Computed values

Formula & Space group & System & Functional & Remark & Volume strain ε$_{V}$ [%] \\
\hline
LiAgB2Si2 & P-3m1 & at 1.5 GPa & PBE & - & -1.984 \\
CoCu$_{2}$SiS$_{4}$ & I-42m & at 10 GPa & PBEsol & - & -8.364 \\
Nb$_{2}$VGeSi$_{5}$ & I4mm & at 9 GPa & PBE & - & -4.866 \\
AlFeLa$_{2}$O$_{6}$ & P4/mmm & at 6 GPa & PBE & - & -2.916 \\
La2RuVO6 & P4/mmm & at 2.5 GPa & PBE & - & -1.312 \\
SnTiC2 & R-3m & at 3 GPa & PBEsol & - & -1.394 \\
GaBNP & P3m1 & at 0.5 GPa & rev-vdW-DF2 & - & -1.236 \\
NiFe$_{2}$ & I4/mmm & at 4.5 GPa & PBE & - & -2.571 \\
AlTaO4 & P-4m2 & at 3 GPa & PBEsol & - & -1.450 \\
NiRuSi$_{4}$ & R-3m & at 12 GPa & PBEsol & - & -6.082 \\
MgGe$_{2}$PbO$_{5}$ & P3m1 & at 0.5 GPa & rVV10 & - & -1.419 \\
MoFeBa$_{2}$Se$_{6}$ & I4/m & at 6 GPa & PBEsol & doubtful & -8.695 \\
TiSi$_{5}$N$_{8}$ & I-4 & at 9 GPa & LDA & - & -3.401 \\
WCeSr$_{2}$S$_{6}$ & P4/mmm & at 2 GPa & PBEsol & - & -2.669 \\
HfWAlC & P-6m2 & at 2 GPa & PBEsol & - & -1.060 \\
Al3B3N4As2 & P3m1 & at 1.5 GPa & r2SCAN+D3(BJ) & - & -3.777 \\
CaSrZr2O6 & P4/mmm & at 15 GPa & PBEsol & - & -7.406 \\
SnNiCuAg & R3m & at 5 GPa & r²SCAN & - & -3.791 \\
AlB2-type MgB$_{2}$ & P6/mmm & at 3 GPa & PBE & - & -1.979 \\
In$_{2}$GaAlO$_{6}$ & No. 146 & P = 2 GPa & PBEsol & - & -1.006 \\
InSb & P4/mmm & at 0.5 GPa & PBEsol & - & -0.952 \\
InCuO$_{2}$ & P4mm & at 3 GPa & PBE & - & -6.738 \\
Al$_{2}$Ti$_{4}$CN & P-3m1 & at 5 GPa & PBEsol & - & -2.996 \\
AuMnC2O6 & R-3 & at 20 GPa & LDA & - & -16.46 \\
Ge2VBiS5 & P3m1 & at 6 GPa & rVV10 & - & -9.059 \\
Mo$_{3}$WHf$_{2}$N$_{6}$ & P3m1 & at 6 GPa & r²SCAN & - & -1.765 \\
GeSiO4 & P321 & at 3 GPa & r²SCAN & - & -6.530 \\
TaVSe5 & I4mm & at 1.5 GPa & PBEsol & - & -3.235 \\
Hg$_{2}$CaSb$_{2}$ & I4/mmm & at 2 GPa & PBEsol & doubtful & -6.109 \\
VTaC2 & P-6 & at 10 GPa & PBEsol & - & -3.635 \\
SnZrS$_{3}$Se & P3m1 & at 6 GPa & PBE+D3(BJ) & - & -10.96 \\
L10 FeNi & P4/mmm & at 6 GPa & PBEsol & - & -2.663 \\